DFT results

a-SiO$_{2}$ with an OH site density of 4.1 sites/nm², reaction O-H* + Hf(NMe2)4 → O-Hf(NMe2)3* + HNMe2 (Hf(NMe2)4 = tetrakis(dimethylamido)hafnium) at a full inhibitor layer of methanesulfonic acid (bound by MeSO3H + OH* → CH3SO3* + H2O; 3.4 per nm²), 1.45 nm² cell, gas at 10 Pa
functional: transition-state theory on r2SCAN+rVV10
remark: not checked against measurements; from a constrained structure, not a true saddle; one patch of a glass that a learned potential made; the slab has a lower form; with estimated vibrations
log10 of the net rate per site in s⁻¹ at 150 °C, ignoring competing reactions: -14.6
log10 of the net rate per site in s⁻¹ at 250 °C, ignoring competing reactions: -12.8
log10 of the net rate per site in s⁻¹ at 350 °C, ignoring competing reactions: -11.6

amorphous Si$_{3}$N$_{4}$ with 4.3×10¹⁴ cm⁻² NH$_{2}$ and 4.3×10¹⁴ cm⁻² NH, reaction N-H* + Hf(NMe2)4 → N-Hf(NMe2)3* + HNMe2 (Hf(NMe2)4 = tetrakis(dimethylamido)hafnium) at a full inhibitor layer of hexafluoroacetylacetone (enol) (bound by Hhfac + NH2* → C5HO2F6* + NH3; 1.7 per nm²), less one molecule per cell,, 1.16 nm² cell, gas at 10 Pa
functional: transition-state theory on HSE06-D3(BJ)//r2SCAN+rVV10
remark: not checked against measurements; its edge-sharing tetrahedra may be unusually reactive; one patch of a glass that a learned potential made; the slab has a lower form; with estimated vibrations
log10 of the net rate per site in s⁻¹ at 150 °C, ignoring competing reactions: 1.8
log10 of the net rate per site in s⁻¹ at 250 °C, ignoring competing reactions: 0.6
log10 of the net rate per site in s⁻¹ at 350 °C, ignoring competing reactions: -0.2